First-principles data

Al2PBr (space group P4/mmm, no. 123)
functional: DFT (PBEsol)
average DOS within approximately ±0.2 eV of the Fermi level: 0.361 states/eV per atom
⟨v_F⟩: 9.136 10⁵ m/s

Cu2S (dicopper sulfide) (space group F-43m, no. 216), with the lattice vectors of Cu2Se
functional: r2SCAN meta-GGA
remark: doubtful
average DOS within approximately ±0.2 eV of the Fermi level: 0.073 states/eV per atom